Computed values

Q: What does r²SCAN give for CuAg4 (P4/nmm)?
A: The permittivity at 633 nm (ε1) is -16 and the permittivity at 633 nm (ε2) is 2.2.

Q: What does HSE give for CaNpF6 (#225)?
A: The calculated band gap is 4.24 eV.

Task: estimate the r²SCAN result for Hf5Nb (#189).
Answer: electrons per atom (filled shells, Hf 5d) 3.0, band centre from the Fermi level (filled shells, Hf 5d) -1.91 eV, electrons per atom (filled shells, Nb 4d) 4.3 and band centre from the Fermi level (filled shells, Nb 4d) -1.84 eV

Task: estimate the r2SCAN+rVV10 result for TlPbBiCl6 (#163).
Answer: field gradient Vzz (Tl) 2.27 ×10²¹ V/m², field gradient's asymmetry (Tl) 0.00, field gradient Vzz (Pb) 5.40 ×10²¹ V/m², field gradient's asymmetry (Pb) 0.00, field gradient Vzz (Bi) 2.31 ×10²¹ V/m² and field gradient's asymmetry (Bi) 0.00

Q: What does r²SCAN give for Mg8In3 (#12)?
A: The mean Bader charge (Mg) is 1.14 e and the mean Bader charge (In) is -3.04 e.

Task: estimate the r2SCAN+rVV10 result for BaSrMgRh (R3m).
Answer: net magnetic moment 0.14 μB per atom

Task: estimate the r2SCAN+rVV10 result for C11H15BO3 (#2).
Answer: electron density of states mass 4.2 m_e, effective density of conduction states at 300 K 2.2e+20 per cm³, distance to the next conduction band 0.54 eV, hole mass 3.8 m_e, hole density of states mass 3.7 m_e and effective density of valence states at 300 K 1.8e+20 per cm³

Q: What does r2SCAN with spin–orbit coupling give for RbVO2(SO4)·3H2O (P21)?
A: The valence spin splitting is 3 meV and the conduction spin splitting is 0.00 meV.